First-principles data

Crystal & Space group & System & Functional & Remark & Result \\
\hline
Cs4RhO4 & C2/m & (010) surface, 6.6 Å film & SevenNet-l3i5 (machine-learned potential) & - & surface energy 0.19 J/m2 \\
In2Al2PSb3 & Pm & neutral In vacancy (next to 1 P and 3 Sb), 32-atom cell, from the pure elements & LDA & doubtful: it includes the strain energy of another functional's geometry & defect formation energy 1.86 eV \\
Ba$_{5}$Al$_{5}$Sn & P$\bar{6}$m2, No. 187 & aluminum-site gallium (Ga$_{Al}$) (4-fold site), 1 in every 20 substituted & rMS-RPBEl & doubtful: it includes the strain energy of another functional's geometry & substitution energy -0.20 eV \\
Ge$_{4}$SSe$_{3}$ & P2$_{1}$, No. 4 & germanium-site silver (Ag$_{Ge}$) (site 4 of 4), 1 in every 16 substituted & HSE06 & - & calculated gap between filled and empty levels 0.000 eV \\